DFT results

Crystal  Symmetry  Theory  E_mix (ref. MgTe and MgSe, both F-43m) [meV/atom]
Mg2TeSe  P-4m2, No. 115  MACE-MPA-0 (machine-learned potential)  16.98